First-principles data

Q: What does PET-OMat-S (machine-learned potential) give for a neutral titanium vacancy defect (VTi) (15-fold site) in Ti3Fe (Cmcm, No. 63) (iron-rich, 24 atoms/cell)?
A: The formation energy is 2.16 eV.

Q: What does DFT (r2SCAN) give for a neutral sulfur vacancy defect (VS) (site 3 of 3) in Ca2SnS4 (Ama2, No. 40) (supercell size: 28 atoms, reference: pure elements)?
A: The formation energy is 1.42 eV.

Task: estimate the OFR2 result for a neutral niobium-on-titanium antisite (NbTi) (site 3 of 3) in NbTi3O8 (Pmm2, No. 25) (supercell size: 24 atoms, reference: pure elements) (remark: doubtful: it includes the strain energy of another functional's geometry).
Answer: formation energy 2.19 eV

Q: What does mBEEF give for a neutral indium-on-phosphorus antisite (InP) in In2GaP2As (P-3m1, No. 164) (supercell size: 24 atoms, reference: pure elements) (remark: doubtful: it includes the strain energy of another functional's geometry)?
A: The formation energy is 0.05 eV.

Task: estimate the SG4 result for a neutral tin vacancy defect (VSn) (site 5 of 5) in Sn5Ge2Si9 (P1, No. 1) (supercell size: 32 atoms, reference: pure elements) (remark: doubtful: it includes the strain energy of another functional's geometry).
Answer: formation energy 1.13 eV

Task: estimate the hybrid DFT (HSE06) result for a neutral lanthanum vacancy defect (VLa) in LaAu2Zn2 (I4/mmm, No. 139) (supercell size: 25 atoms, reference: pure elements) (remark: doubtful: it includes the strain energy of another functional's geometry).
Answer: formation energy 3.74 eV

Task: estimate the hybrid DFT (HSE06) result for a neutral germanium vacancy defect (VGe) (site 8 of 15) in Ge15Si (P1, No. 1) (germanium-rich, 32 atoms/cell) (remark: doubtful: it includes the strain energy of another functional's geometry).
Answer: formation energy 2.88 eV

Q: What does rVV10 give for a neutral Al vacancy in Al2Se5 (C2/m) (42-atom cell, Se-rich) (remark: doubtful: the cell's symmetry or starting geometry may have kept it from a lower structure)?
A: The formation energy is 1.83 eV.

Task: estimate the vdW-DF-cx result for neutral lithium at an interstitial site (Li_i) in TlFeF6 (R-3, No. 148) (supercell size: 32 atoms, reference: pure elements) (remark: doubtful: it includes the strain energy of another functional's geometry).
Answer: formation energy -4.03 eV

Task: estimate the DFT-PBEsol result for a neutral selenium vacancy defect (VSe) (site 1 of 3) in ZnGaAlSe3Te (P1, No. 1) (supercell size: 35 atoms, reference: pure elements).
Answer: formation energy 2.73 eV

Task: estimate the DFT-PBEsol result for a neutral palladium-on-strontium antisite (PdSr) in SrPdIn (P31m, No. 157) (supercell size: 27 atoms, reference: pure elements) (remark: doubtful).
Answer: formation energy 1.56 eV

Q: What does DFT-PBEsol give for a neutral hydrogen interstitial (H_i) in RbH4VO2F4 (C2/c, No. 15) (supercell size: 24 atoms, reference: pure elements)?
A: The formation energy is 1.42 eV.